melt-quenched amorphous Te$_{0.7}$Si$_{0.18}$Ga$_{0.12}$ | a learned potential | density: 4.734 g/cm³ | number density: 27.749 atoms/nm³ | mean coordination: 2.684
melt-quenched amorphous hafnium-silicon-oxygen (16.7 at.% Hf, 16.7 at.% Si and 66.7 at.% O), substitutional Fe on the Hf site, site average, Fermi energy at the valence-band edge, relative to body-centred cubic iron and hexagonal close-packed hafnium | r2SCAN (remark: the same calculation in HSE06 failed its lab check; a learned potential made the glass) | formation energy (charge +1): 7.50 eV | formation energy (charge 0): 7.44 eV | formation energy (charge -1): 8.60 eV | formation energy (charge -2): 11.74 eV | formation energy (charge -3): 16.51 eV
melt-quenched amorphous tungsten-oxygen (25 at.% W and 75 at.% O), Na at an interstitial site | HSE06 (remark: this method failed its lab check; a learned potential made the glass; the carrier often lies away from the defect) | standard deviation over sites of the transition level above valence band (+1/0): 0.18 eV
melt-quenched amorphous silicon tantalum titanium oxynitride (Si$_{0.53}$Ta$_{0.41}$Ti$_{0.06}$O$_{1.92}$N$_{0.19}$) | r2SCAN (remark: a learned potential made the glass) | formation energy: -2.726 eV/atom
melt-quenched amorphous Pb$_{0.5}$Ta$_{0.5}$O$_{1.75}$ | r2SCAN+rVV10 (remark: a learned potential made the glass) | harmonic heat capacity (500 K): 0.280 J/(g K) | harmonic heat capacity (600 K): 0.288 J/(g K)
a-W$_{0.67}$Si$_{0.33}$ | r2SCAN (remark: a learned potential made the glass) | density: 14.6 g/cm³
melt-quenched amorphous Se$_{0.5}$Ge$_{0.27}$Te$_{0.23}$ | r2SCAN+rVV10 (remark: a learned potential made the glass) | electronic dielectric constant: 7.91 | static dielectric constant: 12.2
amorphous Si67H23N10 at 2.330 g/cm³ | r2SCAN+rVV10 (remark: a learned potential made the glass) | harmonic heat capacity (500 K): 0.978 J/(g K) | harmonic heat capacity (600 K): 1.03 J/(g K)